First-principles data

ScTeCl, nanosheet, uniaxially strained in-plane by +3.6%, normal to a shortest lattice vector, remaining dimensions unchanged by DFT-r2SCAN (remark: without LO-TO splitting) -> top zone-centre optical mode 452 cm-1